{"compound": "IrCoAl2", "system": "(110) film, about 10 Å thick, with Ge for the outermost Al", "method": "HSE06", "density of electronic states g(E) within roughly 0.2 eV on either side of the Fermi level [states/eV per atom]": 0.134}
{"compound": "(11-20) Ag2BaSrZn2 surface", "space_group": "P-3m1", "system": "t_film = 9.2 Å", "method": "optB88-vdW", "remark": "doubtful: it includes the strain energy of another functional's geometry", "γ_surf [J m-2]": 0.95}
{"compound": "BaMgO2", "space_group": "P4/nmm", "system": "(100) surface, 11.8 Å film", "method": "HSE06", "conduction band minimum below the vacuum level [eV]": 1.02}
{"compound": "Co2Sc3Zn3", "space_group": "P31m", "system": "Al atom occupying a Zn lattice site (AlZn), 1 in every 9 substituted", "method": "r²SCAN+SOC", "density of electronic states g(E) within roughly 0.4 eV on either side of the Fermi level [states/eV per atom]": 0.784}
{"compound": "C3NH5Br", "space_group": "P-1", "system": "2D sheet, 1L", "method": "r²SCAN+D3(BJ)", "calculated minimum direct band gap [eV]": 4.215}
{"compound": "La3SSb2", "space_group": "P-3m1", "method": "BEEF-vdW", "density of electronic states g(E) within roughly 0.2 eV on either side of the Fermi level [states/eV per atom]": 0.430}
{"compound": "C21Hf7Mo2Nb12W7", "space_group": "P1", "system": "intermediate pair", "method": "r²SCAN", "density of electronic states g(E) within roughly 0.4 eV on either side of the Fermi level [states/eV per atom]": 0.294}
{"compound": "Zr2WMoC4", "space_group": "P2/m", "system": "neutral Mo vacancy, 32-atom cell, from the pure elements", "method": "rMS-RPBEl", "remark": "doubtful: it includes the strain energy of another functional's geometry", "defect formation enthalpy ΔHf [eV]": 4.31}